DFT results

Within PW6B95-D3(BJ)//ωB97X-D3(BJ), the gas-phase reaction Mo(MeCp)(CO)(NO) + Si(OH)(OSiH3)3 → MoH(OSi(OSiH3)3)(MeCp)(CO)(NO) (second reactant: a molecular model of a lone silanol; surface modeled: silica) (remark: not checked against measurements; the path may end in a higher isomer of the product) is found to have an enthalpy change from reactants to products at 298 K of -121.0 kJ/mol.